DFT results

At the PET-MAD-S 1.6 (machine-learned potential) level, Pb2Sn4Se3Te3 (P2/m) (-3.6% biaxial strain in the (001) plane, other dimensions held) shows an energy relative to the unstrained cell of 24.68 meV/atom and a mean in-plane stress, positive in tension of -3.818 GPa.